DFT results

crystal & space group & theory & result \\
\hline
DyCuOSe & P4/nmm & r²SCAN & number of 4p electrons per selenium atom in filled states 4.9; centroid of the occupied Se 4p PDOS (E_VBM = 0) -3.69 eV \\
HfPt2Cu & I4/mmm & r²SCAN & number of 5d electrons per hafnium atom in filled states 3.0; barycentre of the filled part of the Hf 5d band referenced to the Fermi energy -3.53 eV; number of 5d electrons per platinum atom in filled states 8.9; barycentre of the filled part of the Pt 5d band referenced to the Fermi energy -3.88 eV; number of 3d electrons per copper atom in filled states 9.7; barycentre of the filled part of the Cu 3d band referenced to the Fermi energy -2.97 eV \\
La3BC2F2 & Pnma & r²SCAN & number of 2p electrons per carbon atom in filled states 3.0; barycentre of the filled part of the C 2p band referenced to the Fermi energy -2.91 eV; number of 2p electrons per fluorine atom in filled states 5.5; barycentre of the filled part of the F 2p band referenced to the Fermi energy -7.47 eV \\
Sc7AsS5 & Cmcm & r²SCAN & number of 3d electrons per scandium atom in filled states 2.0; barycentre of the filled part of the Sc 3d band referenced to the Fermi energy -2.93 eV; number of 4s electrons per arsenic atom in filled states 1.6; barycentre of the filled part of the As 4s band referenced to the Fermi energy -11.61 eV; number of 4p electrons per arsenic atom in filled states 4.1; barycentre of the filled part of the As 4p band referenced to the Fermi energy -3.58 eV \\